Simulation summary

Formula  System  Theory  Remark  Result
previously adsorbate-free (-111) face of monoclinic-phase HfO<sub>2</sub> in which 1.5 oxygen atoms per nm² have been exchanged for sulfur  A = 1.31 nm² per surface cell  r2SCAN+rVV10  from a provisional projection  mean ICOHP in the starting surface of the hafnium–oxygen back bonds that remain intact, surface Hf subsequently bonded to 1 added S -4.87 eV; average Hf-O back-bond ICOHP after surface modification (unbroken bonds, surface Hf with 1 added S) -4.96 eV
F-substituted a-InGaZnO<sub>4</sub> (initially bare, 6.0 O nm⁻² replaced, 2 F for each)  A = 1.16 nm² per surface cell  r2SCAN+rVV10  from a provisional projection; one patch of a glass that a learned potential made  mean ICOHP in the starting surface of the gallium–oxygen back bonds that remain intact, surface Ga subsequently bonded to 2 added F -5.59 eV; average Ga-O back-bond ICOHP after surface modification (unbroken bonds, surface Ga with 2 added F) -5.33 eV